Relaxed structures from a DFT study of these cases:
- an N dangling bond (backed by two Si) with added H near the interface of Si3N4 on the polar faces of Al0.25Ga0.75N
- an N dangling bond (backed by two Si) near the interface of Si3N4 on the polar faces of Al0.25Ga0.75N

They can include metastable forms and reference structures, such as a clean host or a free molecule. Learned potentials proposed many of the starting structures, and made any amorphous part.

A periodic cell (Al20Ga55H20N146Si50, charge +1, net moment 2 μB), relaxed in r2SCAN:
291
Lattice="11.4786 0 0 -0.4415 11.4701 0 -0.3003 -0.2072 23.7841" pbc="T T T"
H 7.27 10.314 0.018
N 10.194 1.201 0.469
N 0.04 6.632 0.537
N 9.171 4.409 0.678
N 6.986 1.981 0.777
N 3.829 2.715 0.833
N 0.747 3.522 0.835
N 6.085 5.027 0.768
N 2.124 8.899 0.837
N 10.56 9.681 0.816
N 4.3 11.082 0.774
N 1.633 0.418 0.94
N 3.097 5.805 0.948
N 8.301 7.37 0.917
N 5.241 8.043 0.908
N 7.465 10.423 1.003
Ga 8.737 2.497 1.24
Ga 10.136 7.859 1.33
Al 9.247 10.968 1.31
Ga 6.535 0.279 1.423
Ga 3.356 0.893 1.438
Al 0.401 1.678 1.352
Ga 5.686 3.187 1.4
Ga 10.948 4.872 1.399
Ga 7.833 5.572 1.446
Ga 1.786 7.053 1.375
Al 0.837 10.188 1.409
Ga 2.575 4.094 1.458
Al 4.763 6.271 1.45
Ga 6.984 8.633 1.542
Ga 3.899 9.332 1.494
N 8.788 2.513 3.249
N 9.226 10.936 3.229
N 0.356 1.753 3.268
N 10.963 4.844 3.31
N 10.101 7.842 3.289
N 0.859 10.076 3.321
N 6.525 0.205 3.37
N 3.488 0.953 3.383
N 5.66 3.319 3.357
N 2.574 4.056 3.404
N 7.823 5.545 3.368
N 4.821 6.327 3.37
N 1.735 7.111 3.369
N 3.895 9.32 3.419
N 6.946 8.612 3.45
Ga 1.681 0.444 3.919
Ga 10.096 1.24 3.939
Ga 6.997 2.011 3.931
Ga 9.199 4.283 3.949
Al 3.04 5.828 3.925
Ga 10.546 9.649 3.928
Ga 3.901 2.751 3.987
Ga 0.802 3.515 3.964
Al 6.085 5.055 3.973
Ga -0.035 6.608 3.988
Ga 8.331 7.341 3.974
Al 5.214 8.078 4.012
Al 2.135 8.856 3.995
Ga 7.455 10.433 3.967
Ga 4.342 11.143 4.033
N 1.692 0.457 5.894
N 10.098 1.225 5.893
N 6.989 1.954 5.904
N 3.895 2.746 5.931
N 0.775 3.541 5.921
N 9.251 4.295 5.9
N 6.105 5.04 5.86
N 2.997 5.842 5.851
N -0.031 6.556 5.94
N 8.335 7.356 5.912
N 5.19 8.126 5.893
N 2.162 8.85 5.9
N 10.536 9.65 5.883
N 7.423 10.453 5.921
N 4.367 11.127 5.987
Al 6.547 0.209 6.528
Ga 8.764 2.494 6.513
Ga 5.669 3.255 6.531
Ga 2.57 4.048 6.517
Al 10.98 4.8 6.515
Ga 7.873 5.554 6.493
Ga 4.773 6.317 6.515
Al 1.719 7.093 6.491
Ga 10.113 7.871 6.528
Ga 6.977 8.64 6.5
Al 3.892 9.362 6.522
Ga 9.212 10.915 6.542
Ga 3.45 0.959 6.564
Ga 0.384 1.733 6.557
Ga 0.831 10.145 6.552
N 6.535 0.208 8.435
N 10.989 4.79 8.412
N 7.827 5.548 8.432
N 1.726 7.09 8.386
N 6.946 8.62 8.447
N 3.921 9.323 8.415
N 3.418 0.996 8.535
N 0.42 1.697 8.533
N 8.763 2.493 8.461
N 5.632 3.277 8.495
N 2.616 4.003 8.482
N 4.827 6.31 8.48
N 10.107 7.906 8.473
N 0.847 10.192 8.534
N 9.216 10.915 8.499
Ga 9.2 4.306 9.023
Al 6.109 5.027 9.044
Ga -0.041 6.597 9.024
Ga 8.315 7.354 9.009
Al 5.223 8.086 9.025
Ga 10.097 1.232 9.123
Ga 6.984 1.989 9.083
Al 3.9 2.749 9.094
Ga 0.84 3.519 9.111
Ga 3.022 5.809 9.083
Ga 2.153 8.853 9.11
Ga 7.431 10.401 9.075
Ga 4.308 11.128 9.059
Al 1.713 0.455 9.184
Ga 10.559 9.687 9.186
N 9.194 4.304 10.95
N 6.13 4.995 10.945
N 8.343 7.373 10.921
N 5.21 8.079 10.917
N 3.906 2.755 11.008
N 2.97 5.831 11.049
N -0.019 6.634 10.952
N 7.437 10.401 11.039
N 4.26 11.04 11.006
N 1.681 0.463 11.135
N 10.087 1.295 11.082
N 7.039 1.968 11.06
N 0.826 3.513 11.102
N 2.177 8.796 11.083
N 10.558 9.744 11.212
Ga 10.963 4.859 11.523
Ga 4.79 6.267 11.545
Ga 6.47 0.151 11.574
Al 8.784 2.571 11.577
Ga 5.68 3.222 11.612
Ga 7.867 5.613 11.574
Ga 10.097 7.891 11.597
Ga 6.985 8.589 11.556
Al 3.925 9.258 11.603
Ga 3.486 0.955 11.712
Al 0.362 1.753 11.693
Ga 2.604 4.041 11.735
Al 1.665 7.062 11.67
Ga 9.135 11.016 11.75
Ga 0.937 10.106 11.863
H 3.803 1.137 13.297
H 0.306 1.851 13.3
N 6.104 -0.03 13.406
N 8.895 2.938 13.384
N 6.972 8.27 13.447
N 10.782 5.157 13.46
N 8.057 5.761 13.497
N 4.983 6.1 13.458
N 9.993 7.783 13.492
N 1.401 7.106 13.555
N 4.049 8.676 13.558
N 5.585 3.132 13.736
N 2.978 4.229 13.682
N 9.027 -0.016 13.798
N 1.561 9.798 13.813
H 6.568 3.364 13.93
H -0.052 4.46 13.869
Si 9.123 4.548 13.938
Si 8.389 7.403 14.005
Si 5.481 7.619 14.045
H 4.249 9.612 13.95
Si -0.221 6.802 14.118
Si 4.612 4.64 14.233
Si 2.377 8.321 14.319
Si 5.609 1.309 14.411
H 9.331 10.968 14.354
Si 6.964 11.158 14.475
Si 8.826 1.707 14.55
N 7.25 1.359 15.132
N 0.523 3.446 15.149
Si 0.896 10.596 15.098
Si 2.132 3.901 15.151
N 1.542 0.806 15.338
N 10.672 10.67 15.512
N 9.148 4.317 15.614
N 4.655 0.476 15.749
N 3.341 2.771 15.72
N 8.458 7.854 15.71
N 10.074 1.837 15.758
N 5.68 7.647 15.756
N 6.581 10.166 15.785
N -0.395 6.781 15.868
N 4.73 4.836 15.954
N 2.796 8.033 16.012
Si -0.088 0.838 16.097
Si 3.03 1.165 16.112
Si 10.55 3.458 16.063
H 8.985 5.123 16.203
N 1.946 5.278 16.242
Si 7.03 8.58 16.298
Si 9.799 7.589 16.748
N 1.277 10.03 16.741
Si 4.365 7.934 16.751
Si 5.27 10.868 16.772
H 6.431 2.057 16.916
Si 4.568 3.358 16.851
Si 0.476 5.75 17.01
Si 3.445 5.405 17.056
Si -0.379 10.222 17.138
N 4.23 9.586 17.368
N 11.038 4.227 17.491
Si 2.494 9.169 17.451
N 5.704 2.359 17.573
H 6.805 6.046 17.696
N -0.142 0.344 17.839
N 2.597 1.36 17.761
N 10.297 8.929 17.779
N 9.389 6.448 17.947
N 6.847 0.122 18.025
N 3.487 3.996 18.032
N 4.058 6.704 17.955
N 7.075 8.766 18.009
H 1.96 0.655 18.11
N 0.598 6.746 18.442
H 8.716 2.145 18.537
Si 7.921 6 18.654
Si 7.369 10.362 18.732
Si 2.666 2.725 18.791
Si 10.04 3.89 18.932
Si 5.913 1.274 19.017
N 9.629 2.211 18.98
N 8.346 4.437 19.205
Si 10.56 6.52 19.23
N 2.102 8.849 19.182
Si 10.36 0.694 19.266
N 8.979 10.68 19.343
Si 10.108 9.304 19.487
Si 6.499 8.131 19.578
Si 4.273 6.287 19.684
N 4.977 -0.062 19.806
N 1.297 3.032 19.814
Si 1.599 7.27 19.793
N 10.926 4.984 19.941
N 3.819 2.3 19.96
N 5.414 4.904 20.008
N 2.562 5.859 20.12
N 7.493 6.866 20.108
N 4.889 7.931 20.125
N 6.398 2.482 20.228
N 9.894 7.782 20.17
N 6.641 9.761 20.173
N 2.138 0.328 20.343
Si 7.104 4.051 20.302
N -0.03 9.896 20.439
Si 1.714 10.071 20.424
Si 1.127 4.657 20.472
Si 3.77 0.741 20.647
Si 4.89 3.371 20.613
Si 4.779 9.743 20.659
Si 1.121 1.597 20.905
N 10.983 0.94 20.988
H -0.392 10.707 20.96
Si 8.692 7.382 21.328
N 0.702 7.37 21.409
H 0.164 8.237 21.37
N 3.131 9.889 21.521
Si 7.257 10.102 21.775
N 8.361 0.291 22.007
N 7.34 4.327 22.037
N 0.774 4.831 22.183
N 9.545 6.033 22.212
N 8.204 8.755 22.177
H 7.559 0.835 22.348
N 4.066 0.947 22.324
N 4.499 3.65 22.265
N 5.524 10.153 22.259
Si 9.802 1.26 22.373
N 1.663 2.298 22.388
N 10.104 3.041 22.372
H 5.46 6.139 22.391
Si -0.164 6.245 22.503
Si 8.953 4.408 22.691
Si 5.757 4.752 22.803
Si 4.044 10.833 22.811
Si 3.416 2.414 22.899
Si 0.365 3.351 22.897
H 1.899 8.672 23.599
H 10.208 9.451 23.576
H 7.941 7.32 23.69
H 4.971 7.895 23.671

A periodic cell (Al20Ga55H20N146Si50, charge +1), relaxed in r2SCAN:
291
Lattice="11.4786 0 0 -0.4415 11.4701 0 -0.3003 -0.2072 23.7841" pbc="T T T"
H 7.289 10.319 0.018
N 10.198 1.195 0.477
N 0.043 6.625 0.537
N 9.176 4.401 0.68
N 6.993 1.976 0.784
N 3.833 2.709 0.833
N 0.75 3.516 0.838
N 6.089 5.021 0.76
N 2.126 8.896 0.837
N 10.564 9.678 0.821
N 4.305 11.077 0.774
N 3.102 5.799 0.95
N 8.305 7.366 0.914
N 5.246 8.038 0.903
N 1.636 0.414 0.952
N 7.472 10.42 1.006
Ga 8.745 2.492 1.238
Ga 10.141 7.853 1.321
Al 9.253 10.966 1.313
Ga 6.538 0.273 1.416
Ga 3.361 0.889 1.436
Al 0.405 1.675 1.355
Ga 5.69 3.185 1.39
Ga 10.953 4.867 1.396
Ga 7.835 5.567 1.436
Al 4.767 6.265 1.44
Ga 1.792 7.045 1.365
Al 0.841 10.184 1.411
Ga 2.578 4.09 1.453
Ga 6.989 8.628 1.534
Ga 3.904 9.326 1.488
N 9.232 10.937 3.236
N 0.361 1.751 3.278
N 8.796 2.508 3.256
N 10.969 4.84 3.313
N 10.106 7.839 3.286
N 0.865 10.075 3.327
N 6.53 0.202 3.368
N 3.492 0.949 3.388
N 5.665 3.317 3.352
N 2.577 4.05 3.406
N 7.828 5.543 3.362
N 4.83 6.325 3.365
N 1.739 7.111 3.366
N 6.952 8.61 3.445
N 3.901 9.316 3.415
Ga 1.686 0.443 3.918
Ga 10.102 1.239 3.945
Ga 7 2.009 3.921
Ga 9.203 4.283 3.942
Al 3.047 5.827 3.909
Ga 10.55 9.643 3.922
Ga 3.908 2.75 3.979
Ga 0.807 3.513 3.966
Al 6.091 5.053 3.964
Ga -0.029 6.607 3.98
Ga 8.335 7.338 3.965
Al 5.221 8.074 4.004
Al 2.143 8.852 3.988
Ga 7.458 10.43 3.959
Ga 4.349 11.137 4.025
N 3.006 5.843 5.841
N 1.695 0.461 5.913
N 10.108 1.225 5.916
N 6.994 1.953 5.899
N 3.904 2.746 5.926
N 0.78 3.536 5.94
N 9.256 4.296 5.898
N 6.112 5.039 5.853
N -0.025 6.557 5.936
N 8.341 7.356 5.906
N 5.197 8.127 5.887
N 2.171 8.849 5.894
N 10.542 9.647 5.879
N 7.428 10.451 5.917
N 4.376 11.125 5.982
Al 6.555 0.209 6.523
Ga 8.761 2.5 6.503
Ga 5.678 3.257 6.524
Ga 2.587 4.053 6.503
Al 10.982 4.806 6.507
Ga 7.877 5.556 6.487
Ga 4.782 6.318 6.506
Al 1.728 7.092 6.48
Ga 10.117 7.869 6.521
Ga 6.982 8.638 6.494
Al 3.901 9.361 6.516
Ga 0.837 10.133 6.538
Ga 9.214 10.904 6.532
Ga 3.469 0.96 6.551
Ga 0.392 1.734 6.571
N 6.548 0.212 8.432
N 10.989 4.803 8.407
N 7.833 5.55 8.427
N 1.734 7.091 8.374
N 6.952 8.62 8.442
N 3.93 9.325 8.409
N 3.44 0.996 8.522
N 8.757 2.503 8.455
N 5.638 3.281 8.487
N 2.633 4.011 8.472
N 4.839 6.314 8.469
N 10.11 7.911 8.467
N 0.854 10.176 8.52
N 9.216 10.902 8.493
N 0.425 1.7 8.641
Ga 9.2 4.315 9.025
Al 6.115 5.03 9.044
Ga -0.032 6.614 9.019
Ga 8.32 7.356 9.008
Al 5.231 8.086 9.023
Al 1.766 0.412 9.142
Ga 10.041 1.215 9.082
Ga 6.977 1.995 9.09
Al 3.912 2.754 9.096
Ga 0.864 3.583 9.079
Ga 3.039 5.822 9.081
Ga 2.168 8.845 9.108
Ga 7.428 10.396 9.08
Ga 4.327 11.124 9.06
Ga 10.566 9.683 9.187
N 9.202 4.308 10.948
N 6.136 4.997 10.939
N -0.009 6.644 10.942
N 8.349 7.377 10.918
N 5.217 8.087 10.911
N 3.91 2.76 10.998
N 2.975 5.842 11.029
N 7.439 10.408 11.044
N 4.267 11.048 11.002
N 1.697 0.444 11.113
N 10.08 1.285 11.086
N 7.051 1.977 11.062
N 0.834 3.526 11.12
N 2.186 8.804 11.077
Al 0.384 1.738 11.165
N 10.566 9.751 11.21
Ga 10.96 4.884 11.527
Ga 6.472 0.163 11.589
Al 8.787 2.584 11.587
Ga 5.681 3.229 11.631
Ga 7.863 5.62 11.582
Ga 4.794 6.273 11.553
Ga 10.1 7.893 11.602
Ga 6.987 8.589 11.562
Al 3.936 9.264 11.609
Ga 3.502 0.97 11.719
Al 1.678 7.066 11.675
Ga 2.632 4.066 11.78
Ga 9.132 10.996 11.776
Ga 0.944 10.085 11.883
H 3.708 1.118 13.294
N 6.095 0.007 13.417
N 8.968 2.936 13.387
N 10.797 5.2 13.449
N 5.014 6.109 13.449
N 6.982 8.28 13.447
N 8.078 5.765 13.495
N 1.397 7.146 13.543
N 9.994 7.815 13.492
N 2.961 4.278 13.647
N 4.059 8.691 13.554
N 5.58 3.138 13.722
N 9.028 -0.013 13.802
N 1.569 9.822 13.812
H 6.551 3.39 13.945
H -0.013 4.527 13.859
Si 9.154 4.564 13.935
Si 8.397 7.413 14.008
Si 5.491 7.618 14.043
H 4.26 9.624 13.954
Si -0.211 6.841 14.117
Si 4.563 4.657 14.209
Si 2.386 8.334 14.317
Si 5.605 1.338 14.45
H 0.493 2.581 14.368
H 9.313 10.955 14.369
Si 6.955 11.173 14.482
Si 8.832 1.718 14.571
N 0.555 3.386 14.979
N 7.26 1.378 15.143
Si 2.181 3.905 15.11
Si 0.885 10.592 15.105
N 1.494 0.812 15.316
N 10.663 10.628 15.538
N 9.204 4.311 15.601
N 3.361 2.731 15.691
N 8.464 7.853 15.713
N 4.649 0.457 15.758
N 10.105 1.829 15.752
N 5.686 7.65 15.753
N 6.585 10.171 15.784
N 4.704 4.827 15.938
N -0.384 6.788 15.866
Si 10.618 3.451 16.025
N 2.8 8.045 16.005
Si -0.117 0.787 16.149
Si 3.005 1.17 16.117
H 9.04 5.099 16.214
N 1.946 5.253 16.231
Si 7.033 8.582 16.298
Si 4.367 7.922 16.748
N 1.294 10.043 16.746
Si 4.53 3.334 16.832
Si 9.803 7.577 16.752
Si 5.265 10.86 16.778
H 6.427 2.068 16.931
Si 3.438 5.388 17.049
Si 0.5 5.749 17.003
Si -0.362 10.184 17.16
N 4.242 9.571 17.381
N 11.082 4.199 17.462
Si 2.509 9.166 17.452
N 5.687 2.358 17.576
H 6.811 6.036 17.688
N 2.567 1.347 17.761
N 10.306 8.903 17.798
N -0.151 0.304 17.862
N 9.399 6.421 17.939
N 4.049 6.694 17.948
N 6.846 0.115 18.029
N 3.479 3.995 18.041
N 7.081 8.761 18.008
H 2.052 0.595 18.194
N 0.606 6.738 18.439
H 8.721 2.134 18.55
Si 7.926 5.981 18.647
Si 7.366 10.354 18.736
Si 2.661 2.72 18.782
Si 10.061 3.877 18.905
Si 5.903 1.27 19.009
N 9.645 2.197 18.97
N 8.354 4.417 19.193
Si 10.567 6.502 19.225
N 2.101 8.844 19.183
Si 10.355 0.675 19.282
N 8.974 10.662 19.358
Si 10.106 9.286 19.502
Si 6.499 8.116 19.573
Si 4.272 6.269 19.674
N 4.972 -0.078 19.807
N 1.298 3.017 19.822
Si 1.605 7.26 19.792
N 10.931 4.967 19.928
N 3.818 2.285 19.953
N 5.421 4.893 20.01
N 2.563 5.851 20.126
N 7.496 6.852 20.099
N 4.89 7.915 20.122
N 6.399 2.467 20.228
N 9.898 7.759 20.171
N 6.637 9.745 20.174
Si 7.108 4.035 20.293
N 2.137 0.312 20.354
Si 1.713 10.056 20.435
Si 1.126 4.644 20.468
N -0.032 9.88 20.454
Si 3.77 0.731 20.646
Si 4.89 3.36 20.602
Si 4.778 9.727 20.657
Si 1.123 1.587 20.908
N 10.984 0.926 20.997
H -0.392 10.692 20.972
Si 8.692 7.363 21.323
N 0.705 7.36 21.411
H 0.163 8.224 21.372
N 3.132 9.87 21.53
Si 7.258 10.084 21.773
N 8.366 0.274 22.014
N 7.345 4.314 22.032
N 0.774 4.82 22.182
N 9.547 6.02 22.215
N 8.205 8.737 22.176
H 7.56 0.821 22.342
N 4.067 0.935 22.325
N 4.501 3.638 22.259
N 5.527 10.139 22.262
Si 9.804 1.249 22.374
N 1.664 2.285 22.395
N 10.106 3.028 22.378
H 5.463 6.133 22.384
Si -0.162 6.234 22.498
Si 8.956 4.397 22.686
Si 5.76 4.743 22.788
Si 4.046 10.822 22.808
Si 3.419 2.405 22.895
Si 0.368 3.342 22.896
H 1.9 8.673 23.599
H 10.214 9.452 23.58
H 7.946 7.32 23.687
H 4.977 7.892 23.666

A periodic cell (Al20Ga55H20N146Si50, charge +2, net moment 1 μB), relaxed in r2SCAN:
291
Lattice="11.4786 0 0 -0.4415 11.4701 0 -0.3003 -0.2072 23.7841" pbc="T T T"
H 7.254 10.326 0.011
N 10.189 1.203 0.466
N 0.033 6.631 0.535
N 9.17 4.407 0.673
N 6.982 1.982 0.768
N 3.825 2.717 0.824
N 0.741 3.519 0.832
N 6.082 5.027 0.758
N 2.122 8.903 0.824
N 10.555 9.682 0.807
N 4.298 11.083 0.768
N 1.63 0.421 0.93
N 8.29 7.37 0.907
N 5.235 8.047 0.888
N 3.073 5.799 1.048
N 7.458 10.427 0.995
Ga 8.734 2.492 1.237
Al 0.387 1.667 1.349
Ga 10.118 7.867 1.325
Al 9.24 10.97 1.303
Ga 6.531 0.282 1.421
Ga 3.354 0.883 1.432
Ga 5.688 3.183 1.397
Ga 10.935 4.868 1.399
Ga 7.84 5.571 1.441
Ga 1.711 7.109 1.398
Al 0.826 10.197 1.403
Ga 2.537 4.003 1.478
Al 4.835 6.289 1.454
Ga 6.987 8.642 1.535
Ga 3.899 9.343 1.489
N 8.784 2.512 3.244
N 9.222 10.935 3.222
N 0.355 1.754 3.263
N 5.656 3.318 3.35
N 10.958 4.843 3.307
N 4.798 6.322 3.349
N 10.098 7.841 3.282
N 0.856 10.072 3.311
N 6.521 0.206 3.366
N 3.483 0.956 3.375
N 2.573 4.069 3.397
N 7.814 5.546 3.36
N 1.74 7.101 3.357
N 6.938 8.609 3.44
N 3.89 9.321 3.41
Ga 1.678 0.443 3.921
Ga 10.091 1.238 3.939
Ga 6.997 2.009 3.933
Ga 10.54 9.651 3.928
Ga 3.908 2.744 3.992
Ga 0.786 3.513 3.971
Ga 9.19 4.28 3.95
Al 6.084 5.046 3.972
Al 3.034 5.827 3.966
Ga -0.052 6.604 3.992
Ga 8.326 7.342 3.974
Al 5.209 8.087 4.011
Al 2.134 8.866 3.997
Ga 7.451 10.434 3.967
Ga 4.34 11.147 4.034
N 1.69 0.456 5.889
N 10.095 1.225 5.889
N 6.984 1.956 5.901
N 3.89 2.747 5.927
N 0.774 3.541 5.917
N 9.247 4.296 5.896
N 6.098 5.043 5.852
N 2.994 5.842 5.861
N -0.031 6.558 5.934
N 8.332 7.356 5.907
N 5.186 8.123 5.885
N 2.158 8.846 5.894
N 10.533 9.65 5.878
N 7.419 10.452 5.917
N 4.363 11.126 5.982
Al 6.544 0.208 6.53
Ga 8.761 2.493 6.516
Ga 5.667 3.255 6.534
Ga 2.566 4.044 6.531
Al 10.976 4.8 6.518
Ga 7.87 5.554 6.495
Ga 4.775 6.319 6.528
Al 1.714 7.095 6.504
Ga 10.108 7.873 6.531
Ga 6.975 8.64 6.502
Al 3.889 9.361 6.524
Ga 9.208 10.915 6.544
Ga 3.446 0.957 6.568
Ga 0.38 1.73 6.56
Ga 0.826 10.144 6.556
N 6.533 0.207 8.433
N 10.987 4.79 8.409
N 7.824 5.547 8.43
N 1.724 7.09 8.39
N 6.943 8.619 8.445
N 3.919 9.322 8.413
N 3.416 0.995 8.533
N 0.418 1.697 8.53
N 8.761 2.492 8.459
N 5.63 3.277 8.492
N 2.614 4.002 8.486
N 4.825 6.31 8.483
N 10.105 7.905 8.471
N 0.846 10.191 8.531
N 9.214 10.914 8.497
Ga 9.198 4.305 9.026
Al 6.108 5.026 9.05
Ga -0.045 6.596 9.03
Ga 8.313 7.353 9.012
Al 5.222 8.087 9.031
Ga 10.095 1.231 9.126
Ga 6.983 1.988 9.086
Al 3.899 2.747 9.099
Ga 0.836 3.518 9.116
Ga 3.02 5.809 9.09
Ga 2.152 8.854 9.116
Ga 7.43 10.401 9.078
Ga 4.307 11.127 9.063
Al 1.711 0.454 9.187
Ga 10.556 9.686 9.19
N 9.194 4.303 10.95
N 6.13 4.994 10.948
N 8.343 7.372 10.922
N 5.21 8.079 10.92
N 3.907 2.752 11.009
N -0.019 6.633 10.954
N 7.437 10.401 11.039
N 4.259 11.039 11.006
N 1.678 0.462 11.135
N 10.088 1.294 11.084
N 7.039 1.967 11.059
N 0.826 3.513 11.101
N 2.97 5.829 11.053
N 2.177 8.795 11.085
N 10.557 9.743 11.211
Ga 10.961 4.859 11.527
Ga 4.792 6.267 11.549
Ga 6.47 0.15 11.576
Al 8.784 2.571 11.579
Ga 5.681 3.22 11.615
Ga 7.867 5.612 11.578
Ga 10.097 7.89 11.601
Ga 6.986 8.589 11.559
Al 3.925 9.258 11.608
Ga 3.483 0.951 11.716
Al 0.362 1.753 11.695
Ga 2.606 4.037 11.73
Al 1.665 7.06 11.673
Ga 9.135 11.015 11.753
Ga 0.936 10.104 11.865
H 3.785 1.13 13.298
H 0.312 1.869 13.303
N 6.107 -0.027 13.408
N 8.895 2.938 13.386
N 6.974 8.269 13.449
N 10.783 5.155 13.463
N 8.057 5.759 13.5
N 4.983 6.1 13.462
N 9.995 7.78 13.494
N 1.406 7.1 13.558
N 4.05 8.676 13.561
N 5.59 3.13 13.738
N 2.987 4.228 13.688
N 9.031 -0.018 13.798
N 1.561 9.794 13.812
H 6.575 3.361 13.926
H -0.052 4.457 13.869
Si 9.123 4.547 13.942
Si 8.392 7.401 14.008
Si 5.483 7.62 14.048
H 4.249 9.612 13.953
Si -0.219 6.8 14.12
Si 4.626 4.64 14.24
Si 2.378 8.319 14.321
Si 5.621 1.31 14.418
H 9.335 10.966 14.354
Si 6.969 11.155 14.475
Si 8.83 1.705 14.552
N 7.257 1.356 15.137
Si 0.898 10.596 15.097
N 0.525 3.446 15.156
Si 2.134 3.902 15.161
N 1.545 0.807 15.336
N 10.675 10.67 15.512
N 9.149 4.318 15.619
N 4.66 0.479 15.75
N 3.346 2.773 15.713
N 8.462 7.852 15.712
N 10.078 1.838 15.76
N 5.683 7.645 15.758
N 6.585 10.164 15.786
N -0.39 6.781 15.871
N 4.739 4.837 15.96
N 2.8 8.033 16.015
Si -0.084 0.838 16.096
Si 3.034 1.165 16.108
Si 10.55 3.459 16.07
H 8.984 5.126 16.205
N 1.951 5.278 16.245
Si 7.033 8.578 16.298
Si 9.804 7.589 16.749
N 1.28 10.033 16.741
Si 4.369 7.936 16.752
Si 5.274 10.868 16.771
H 6.435 2.057 16.917
Si 4.573 3.357 16.854
Si 0.479 5.752 17.012
Si 3.452 5.406 17.058
Si -0.375 10.222 17.137
Si 2.498 9.171 17.449
N 4.235 9.587 17.37
N 11.041 4.229 17.497
N 5.709 2.359 17.575
H 6.81 6.044 17.699
N -0.137 0.343 17.839
N 2.601 1.364 17.758
N 10.304 8.928 17.782
N 6.855 0.121 18.025
N 3.492 3.997 18.034
N 9.396 6.448 17.951
N 4.062 6.705 17.957
N 7.08 8.765 18.01
H 1.96 0.659 18.102
N 0.605 6.744 18.448
H 8.731 2.149 18.519
Si 7.928 6.001 18.655
Si 7.376 10.36 18.73
Si 2.666 2.727 18.788
Si 10.05 3.89 18.939
Si 5.925 1.271 19.014
N 9.633 2.212 18.985
N 8.355 4.438 19.211
Si 10.565 6.521 19.232
N 2.107 8.851 19.183
Si 10.362 0.692 19.262
N 8.984 10.678 19.346
Si 10.115 9.304 19.487
Si 6.504 8.131 19.576
Si 4.28 6.291 19.682
N 4.983 -0.059 19.807
N 1.297 3.035 19.814
Si 1.607 7.274 19.791
N 3.81 2.307 19.969
N 5.42 4.908 20.016
N 10.935 4.987 19.954
N 2.569 5.863 20.129
N 7.497 6.867 20.11
N 4.894 7.932 20.128
N 6.395 2.483 20.229
N 9.903 7.782 20.175
N 6.644 9.761 20.172
N 2.142 0.329 20.343
Si 7.106 4.05 20.296
N -0.025 9.895 20.445
Si 1.717 10.072 20.423
Si 1.139 4.661 20.47
Si 3.774 0.744 20.641
Si 4.889 3.375 20.608
Si 4.784 9.743 20.655
Si 1.123 1.597 20.898
N 10.986 0.942 20.988
H -0.388 10.704 20.966
Si 8.694 7.386 21.324
N 0.711 7.375 21.418
H 0.174 8.244 21.376
N 3.135 9.887 21.522
Si 7.262 10.101 21.771
N 8.364 0.291 22.005
N 7.345 4.325 22.035
N 0.798 4.84 22.199
N 9.548 6.033 22.215
N 8.207 8.754 22.183
H 7.56 0.837 22.34
N 4.072 0.947 22.321
N 4.492 3.66 22.266
N 5.529 10.15 22.26
Si 9.805 1.258 22.362
N 1.663 2.299 22.387
N 10.111 3.044 22.371
H 5.461 6.142 22.393
Si -0.167 6.249 22.49
Si 8.957 4.409 22.685
Si 5.768 4.75 22.785
Si 4.047 10.832 22.802
Si 3.416 2.41 22.884
Si 0.363 3.349 22.887
H 1.889 8.679 23.586
H 10.197 9.451 23.567
H 7.933 7.327 23.68
H 4.981 7.917 23.652
